First-principles data

r2SCAN run on wurtzite MgTe (10-10), 4.0 Å thick film finished: ionization energy = 6.06 eV
AM05 run on Ga2Se3 [R-3c] finished: calculated E_gap = 0.00 eV [expt.: Ga2Se3 (phase not stated): band gap 1.9 eV]
PBE run on marcasite-type RuSb2 [Pnnm], Fe substituting for Ru, under -2.4% of biaxial strain in the (001) plane, 25% Fe finished: a = 5.874 Å, b = 6.581 Å, length of lattice vector c = 3.244 Å, average distance from the dopant site to its 6 nearest neighbors = 2.576 Å, relative change in volume per atom = -0.844 %
r2SCAN run on Ga2Al2P3As [Cm] finished: hole conductivity effective mass (directional harmonic mean) = 0.245 m_0
PBE run on CoNiSi4 [R-3m] finished: N(E) within ~0.4 eV of E_F = 0.187 states/eV per atom
r2SCAN run on PtPdSi2 (010) [Pmc21], 6.0 Å thick film finished: electron work function = 4.96 eV
PBEsol run on Heusler LiPd2Ga, neutral Pd(Li) center, 32-atom cell, μ_i = μ_i(pure element) finished: defect formation enthalpy ΔH_f = 0.93 eV
optB88-vdW run on Ti2HfCN2 (010) [Imm2], 8.7 Å thick film finished: N(E) within ~0.2 eV of E_F = 0.312 states/eV per atom